Calculated properties

monoclinic Rb2IF7 (space group C2/c, No. 15) | HSE06 | calculated band gap: 4.96 eV
Fe3(PO4)4 (space group P21/c) | r2SCAN+U | volume: 12.3 Å³ per atom
CaSeO3 (space group P21/m) | r2SCAN | distance to the next valence band: 0.00 eV
orthorhombic CaFe2Al (space group Pmma, No. 51) | r2SCAN | interband ε2 (3 eV): 11 | interband ε2 (5 eV): 4.7
trigonal SrCa2S3 (space group P-3m1, No. 164) | r2SCAN | hole mass (in the ab plane): 0.93 m_e | hole mass (along c): 0.91 m_e
Mn2FeTi3(PO4)6 (space group R3) | r2SCAN+U | nearest neighbours (P–O): 1.49 Å | nearest neighbours (Ti–O): 1.86 Å | nearest neighbours (Fe–O): 2.01 Å | nearest neighbours (Mn–O): 2.16 Å
monoclinic PtAu2Sn8 (space group C2/m, No. 12) | r2SCAN | bulk modulus: 63 GPa
monoclinic C6H15N3O7 (space group P2_1, No. 4) | HSE06 | calculated band gap: 5.73 eV